Computed values

At the r2SCAN+rVV10 level, InMnSr2Te5 (Cmc2_1) shows a mean net atomic charge of Sr from Bader analysis of 1.49 e, a mean net atomic charge of Mn from Bader analysis of 0.97 e, a mean net atomic charge of In from Bader analysis of 0.81 e and a mean net atomic charge of Te from Bader analysis of -0.95 e. At the DFT (r2SCAN) level, NiSiTe (Pca2_1) shows a mean net atomic charge of Ni from Bader analysis of -0.32 e, a mean net atomic charge of Si from Bader analysis of 0.55 e and a mean net atomic charge of Te from Bader analysis of -0.23 e. According to DFT (r2SCAN), TiV4Mn5 (P4/mmm) has a mean net atomic charge of Ti from Bader analysis of 1.11 e, a mean net atomic charge of V from Bader analysis of 0.61 e and a mean net atomic charge of Mn from Bader analysis of -0.71 e. According to DFT (r2SCAN), Au2LaCa (P2_1/m) has a mean net atomic charge of Ca from Bader analysis of 1.40 e, a mean net atomic charge of La from Bader analysis of 1.48 e and a mean net atomic charge of Au from Bader analysis of -1.44 e. According to DFT (r2SCAN), BaMg4Au (Pmma) has a mean net atomic charge of Ba from Bader analysis of 1.05 e, a mean net atomic charge of Mg from Bader analysis of 0.73 e and a mean net atomic charge of Au from Bader analysis of -3.96 e. At the DFT (r2SCAN) level, SnInHf6 (P4/mmm) shows a mean net atomic charge of Hf from Bader analysis of 0.47 e, a mean net atomic charge of In from Bader analysis of -1.31 e and a mean net atomic charge of Sn from Bader analysis of -1.51 e. According to r2SCAN+rVV10, CuBa2Sb2 (C2/m) has a mean net atomic charge of Ba from Bader analysis of 1.27 e, a mean net atomic charge of Cu from Bader analysis of -0.22 e and a mean net atomic charge of Sb from Bader analysis of -1.16 e. According to r2SCAN+U, UCs3Cl6 (P2_1/c) has a mean net atomic charge of Cs from Bader analysis of 0.88 e, a mean net atomic charge of U from Bader analysis of 2.13 e and a mean net atomic charge of Cl from Bader analysis of -0.80 e. At the DFT (r2SCAN) level, Rh5Sc2Ge (Pbam) shows a mean net atomic charge of Sc from Bader analysis of 1.59 e, a mean net atomic charge of Rh from Bader analysis of -0.67 e and a mean net atomic charge of Ge from Bader analysis of 0.18 e. At the DFT (r2SCAN) level, AuPtSr2 (Amm2) shows a mean net atomic charge of Sr from Bader analysis of 1.36 e, a mean net atomic charge of Pt from Bader analysis of -1.51 e and a mean net atomic charge of Au from Bader analysis of -1.22 e. At the DFT (r2SCAN) level, Rh5HfSc4 (P4/mmm) shows a mean net atomic charge of Sc from Bader analysis of 1.58 e, a mean net atomic charge of Hf from Bader analysis of 1.67 e and a mean net atomic charge of Rh from Bader analysis of -1.60 e. At the DFT (r2SCAN) level, Al2PtBa (R-3m) shows a mean net atomic charge of Ba from Bader analysis of 1.15 e, a mean net atomic charge of Pt from Bader analysis of -3.84 e and a mean net atomic charge of Al from Bader analysis of 1.34 e.